First-principles data

Fe2AlSi (P4/mmm) by r2SCAN meta-GGA -> density of states at the Fermi level 0.63 per eV per atom
titanium cobalt gallium boride Ti2Co5GaB2 (P4/mbm) by r2SCAN meta-GGA -> density of states at the Fermi level 0.40 per eV per atom
intermetallic SrCo4Ga8 (I4/mmm) by r2SCAN meta-GGA -> density of states at the Fermi level 0.41 per eV per atom
intermetallic LaPd2ZnAl (I-4m2) by r2SCAN meta-GGA -> density of states at the Fermi level 0.51 per eV per atom
intermetallic Ag2Ga2Bi (P4/mbm) by r2SCAN meta-GGA -> density of states at the Fermi level 0.36 per eV per atom
calcium cobalt ruthenium boride CaCoRuB2 (I-4m2) by r2SCAN meta-GGA -> density of states at the Fermi level 0.53 per eV per atom
yttrium cobalt aluminum germanide Y3CoAl3Ge2 (P-62m) by r2SCAN meta-GGA -> density of states at the Fermi level 0.27 per eV per atom
intermetallic Sc4CoZn (C2/c) by r2SCAN meta-GGA -> density of states at the Fermi level 0.72 per eV per atom
SmRh2Sn4 (Pnma) by r2SCAN meta-GGA -> density of states at the Fermi level 0.28 per eV per atom
intermetallic Ba5InAl5 (P-6m2) by r2SCAN meta-GGA -> density of states at the Fermi level 0.53 per eV per atom
Ba2Pd4InSn (P-3m1) by r2SCAN meta-GGA -> density of states at the Fermi level 0.46 per eV per atom
intermetallic RhCu2Zn6 (C2/m) by r2SCAN meta-GGA -> density of states at the Fermi level 0.26 per eV per atom
intermetallic Fe2Co8Ni (C2/m) by r2SCAN meta-GGA -> density of states at the Fermi level 0.65 per eV per atom
lanthanum iron germanide LaFe9Ge4 (I4/mcm) by r2SCAN meta-GGA -> density of states at the Fermi level 0.61 per eV per atom
intermetallic CoPt5 (C2/m) by r2SCAN meta-GGA -> density of states at the Fermi level 1.01 per eV per atom
intermetallic Ba2MgAgZn2 (Ibam) by r2SCAN meta-GGA -> density of states at the Fermi level 0.71 per eV per atom
cobalt nickel boride CoNiB (Fmmm) by r2SCAN meta-GGA -> density of states at the Fermi level 0.54 per eV per atom
lanthanum silver zinc germanide La2AgZn4Ge3 (P-4m2) by r2SCAN meta-GGA -> density of states at the Fermi level 0.20 per eV per atom
calcium rhodium antimonide Ca3Rh2Sb3 (Cmcm) by r2SCAN meta-GGA -> density of states at the Fermi level 0.44 per eV per atom
Remeika phase Co4Y3Ge13 by r2SCAN meta-GGA -> density of states at the Fermi level 0.29 per eV per atom
intermetallic Mg2InGa (P4/mmm) by r2SCAN meta-GGA -> density of states at the Fermi level 0.36 per eV per atom
barium indium nitride Ba3InN (C2/m) by r2SCAN+rVV10 -> density of states at the Fermi level 0.41 per eV per atom
calcium cobalt zinc phosphide CaCoZnP (P4/nmm) by r2SCAN meta-GGA -> density of states at the Fermi level 0.44 per eV per atom
intermetallic Y2Pt2In (Cmmm) by r2SCAN meta-GGA -> density of states at the Fermi level 0.47 per eV per atom